DFT results

the IrZn<sub>2</sub>Ge(0001) surface (No. 194) (16.4 Å film) was studied in HSE06, where its DOS within ~0.2 eV of E<sub>F</sub> equals 0.158 states/eV per atom.

the MgMnSi(100) surface (No. 129) (5.7 Å film) was studied in r²SCAN, where its DOS within ~0.2 eV of E<sub>F</sub> equals 0.400 states/eV per atom, its spin polarization ratio near the Fermi energy equals 3.03 % and its largest local spin magnetic moment μ<sub>spin</sub> equals 3.672 μ_B.

Within HSE06, a Ti-on-Bi substitution (TiBi) in LaBiAl<sub>2</sub>O<sub>6</sub> (No. 146) (1 in 4) is found to have a calculated energy gap between occupied and unoccupied states of 2.938 eV, a net μ<sub>spin</sub> per cell of 1 μ_B and a largest local spin magnetic moment μ<sub>spin</sub> of 0.903 μ_B.

Within PBEsol, a (11-20)-oriented film of Mg<sub>2</sub>PbS<sub>3</sub> (about 8 Å thick (on the ordered crystal's own axes), with Hg for the outermost Pb) is found to have an electron affinity (EA) of 4.92 eV.

The (100) surface of Sr2Fe2OSe2F2 (I4/mmm) (6.0 Å film) was studied in HSEsol (remark: doubtful: the result may owe much to the strain of another method's geometry), where its calculated bandgap energy equals 0.00 eV.

Y4Co3Zn (Pmm2) was studied in r²SCAN, where its DOS within ~0.4 eV of E<sub>F</sub> equals 0.795 states/eV per atom, its spin polarization ratio near the Fermi energy equals -25.33 % and its largest local spin magnetic moment μ<sub>spin</sub> equals 1.580 μ_B.

Within PBEsol, the VRuRhZn(110) surface (No. 216) (8.4 Å film) is found to have a surface energy of 2.53 J/m2.

Within PBEsol, In2PSb (Cm) is found to have an elastic Debye temperature θ<sub>D</sub> of 232.7 K.

CaIrAlGa<sub>5</sub> (No. 99) was studied in PBEsol, where its ΔE<sub>f</sub> equals -0.35 eV/atom.

Within PBEsol, HfTiZr<sub>8</sub>In<sub>2</sub> (No. 12) is found to have a longitudinal wave speed c<sub>L</sub> in a polycrystal of 4.457 km/s, a transverse acoustic velocity v<sub>T</sub> in polycrystalline form of 2.194 km/s and an elastic Debye temperature θ<sub>D</sub> of 264.3 K.

A neutral Zr vacancy (site 4 of 4) in Zr4VC2N3 (Imm2) (30-atom cell, from the pure elements) was studied in SCAN+rVV10 (remark: doubtful: it includes the strain energy of another functional's geometry), where its energy of formation equals 3.50 eV.

Within r2SCAN+SOC, the Pt<sub>3</sub>AuSb<sub>8</sub>(0001) surface (No. 148) (3.8 Å film) is found to have a work function of 4.37 eV.